DFT results

DFT-r2SCAN gives the recoil ejection of H2O from the surface of rearranged form of amorphous Al2O3 with OH (kick along the outward normal to the group H2O as a whole, which has 1 O-Al bond to the surface and whose O lies 1.98 Å below the highest atom, 1.11 nm² cell at 0 K) (remark: a learned potential made the glass) a length of its O-Al bond to the surface (before the kick) of 1.98 Å, a mean O-H bond length within the group (before the kick) of 0.99 Å, a total Bader charge of the group (before the kick) of -0.05 e, a Bader charge of the kicked O (before the kick) of -1.41 e and a mean Bader charge of the Al bonded to it (before the kick) of 2.52 e.